Computed values

4-atom manganese nucleus on the clean RuAl(110) surface, most favorable lying-down configuration / GGA-PBEsol / minimum intra-cluster Mn-Mn bond length 2.46 Å / shortest adsorbate–Ru(surface) distance 2.37 Å / net Bader charge of the cluster 0.69 e / net Hirshfeld spin moment of the cluster 7.6 Bohr magnetons / E_adh (vs. isolated cluster at its as-adsorbed geometry, positive if bound) 11.98 eV
4-atom manganese nucleus on the surface of monolayer MoTe2, most favorable lying-down configuration / r2SCAN+rVV10 / minimum intra-cluster Mn-Mn bond length 2.66 Å / shortest adsorbate–Te(surface) distance 2.74 Å / net Bader charge of the cluster 1.35 e / net Hirshfeld spin moment of the cluster 0.0 Bohr magnetons / E_adh (vs. isolated cluster at its as-adsorbed geometry, positive if bound) 2.94 eV
1T-HfS2-monolayer-supported Mn4 cluster, most stable three-dimensional or standing geometry / r2SCAN+rVV10 (remark: its magnetic state differs between methods) / minimum intra-cluster Mn-Mn bond length 2.72 Å / shortest adsorbate–S(surface) distance 2.42 Å / net Bader charge of the cluster 2.44 e / net Hirshfeld spin moment of the cluster 9.6 Bohr magnetons / E_adh (vs. isolated cluster at its as-adsorbed geometry, positive if bound) 5.61 eV
Mn5 cluster on Pt(111), most favorable lying-down configuration / r2SCAN+rVV10 / minimum intra-cluster Mn-Mn bond length 2.88 Å / shortest adsorbate–Pt(surface) distance 2.49 Å / net Bader charge of the cluster 3.28 e / net Hirshfeld spin moment of the cluster 4.9 Bohr magnetons / E_adh (vs. isolated cluster at its as-adsorbed geometry, positive if bound) 16.53 eV